SiClI3* dissociation to SiClI2* + I* over the hexagonal MoSi2(10-11) surface with Si termination by rev-vdW-DF2 (remark: this method missed its lab check; the saddle has no imaginary mode on a rigid slab) => forward barrier E_a,fwd, referenced to the adsorbed reactant 0.26 eV, saddle-point energy with respect to the gaseous reactant -0.45 eV
reaction C2H6* → 2 CH3* on Si-terminated MnP-type RhSi(011) (axes b < a < c) by RPBE//rev-vdW-DF2 (remark: the reactant is unbound in this method, so this means little) => forward barrier E_a,fwd, referenced to the adsorbed reactant 2.18 eV
the reaction CH2OH* → CHOH* + H* on W(110) by RPBE//rev-vdW-DF2 => forward barrier E_a,fwd, referenced to the adsorbed reactant 0.53 eV
surface reaction CH3C(CH3)OH_ads → CH3C(CH3)O_ads + H_ads on single-crystal Cu(111) by optB88-vdW//rev-vdW-DF2 (remark: the same calculation in rev-vdW-DF2 missed its lab check) => forward barrier E_a,fwd, referenced to the adsorbed reactant 0.44 eV
the reaction CHCCHCHCHO* → CHCCHCHCO* + H* on Mo(110) by optB88-vdW//rev-vdW-DF2 (remark: the same calculation in rev-vdW-DF2 missed its lab check) => forward barrier E_a,fwd, referenced to the adsorbed reactant 0.30 eV, saddle-point energy with respect to the gaseous reactant -5.66 eV
surface reaction SiCl(CH3)2_ads → Si(CH3)2_ads + Cl_ads on single-crystal Ni(111) by optB88-vdW//rev-vdW-DF2 (remark: the same calculation in rev-vdW-DF2 missed its lab check) => forward barrier E_a,fwd, referenced to the adsorbed reactant 0.07 eV
surface reaction RuO4_ads → RuO3_ads + O_ads on single-crystal Ru(10-11) by optB88-vdW//rev-vdW-DF2 (remark: the same calculation in rev-vdW-DF2 missed its lab check; it probably has a faster way to split) => forward barrier E_a,fwd, referenced to the adsorbed reactant 0.14 eV, saddle-point energy with respect to the gaseous reactant -6.06 eV
surface reaction CHCHCC(C)O_ads → CCHCC(C)O_ads + H_ads on single-crystal Ir(211) by r2SCAN+rVV10//rev-vdW-DF2 (remark: the same calculation in rev-vdW-DF2 missed its lab check) => forward barrier E_a,fwd, referenced to the adsorbed reactant 0.81 eV
reaction Al(C2H5)2(MeCp)* → Al(C2H5)2* + (MeCp)* on Al/Sc-terminated Al3Sc(111) by r2SCAN+rVV10//rev-vdW-DF2 (remark: the same calculation in rev-vdW-DF2 missed its lab check) => forward barrier E_a,fwd, referenced to the adsorbed reactant 0.18 eV, saddle-point energy with respect to the gaseous reactant -1.47 eV
the reaction SiCl2F2* → SiClF2* + Cl* on Ru/Si-terminated CsCl-type RuSi(110) by RPBE//rev-vdW-DF2 (remark: the reactant is unbound in this method, so this means little) => forward barrier E_a,fwd, referenced to the adsorbed reactant 1.14 eV
reaction SiH2N(C(CH3)(NCH(CH3)2))(CH(CH3)2)* → iPr-amd* + SiH2* on Ni/Si-terminated NiSi(010) (axes b < a < c), iPr-amd: N,N'-diisopropylacetamidinate by RPBE//rev-vdW-DF2 => forward barrier E_a,fwd, referenced to the adsorbed reactant 1.03 eV
surface reaction TaNBr2(ads) → TaBr2(ads) + N(ads) on ε-TaN(10-11) with N termination by optB88-vdW//rev-vdW-DF2 (remark: the same calculation in rev-vdW-DF2 missed its lab check; the saddle has no imaginary mode on a rigid slab) => forward barrier E_a,fwd, referenced to the adsorbed reactant 1.61 eV
Mo(NH)Br4* → MoBr4* + NH* on the Mo/N-terminated β-Mo2N(001) surface by optB88-vdW//rev-vdW-DF2 (remark: the same calculation in rev-vdW-DF2 missed its lab check; further bonds break past the saddle) => forward barrier E_a,fwd, referenced to the adsorbed reactant 0.96 eV
elementary step CCHCHCHCC* + * → CHCHCHC* + C2* on tetragonal WSi2(112) with Si termination by optB88-vdW//rev-vdW-DF2 (remark: the same calculation in rev-vdW-DF2 missed its lab check) => forward barrier E_a,fwd, referenced to the adsorbed reactant 1.75 eV
elementary step CHCHCHCHC* → CHCHCHCH* + C* on the Si-terminated (111) surface of C54-TiSi2 by rev-vdW-DF2 (remark: this method missed its lab check; the surface itself rearranges) => forward barrier E_a,fwd, referenced to the adsorbed reactant 0.96 eV
Ta(CH3O)* → Ta* + CH3O* on the Si-terminated (10-12) surface of TaSi2 by r2SCAN+rVV10//rev-vdW-DF2 (remark: the same calculation in rev-vdW-DF2 missed its lab check; the saddle has no imaginary mode on a rigid slab; the barrier may be too low, as DFT didn't follow the whole path) => forward barrier E_a,fwd, referenced to the adsorbed reactant 1.99 eV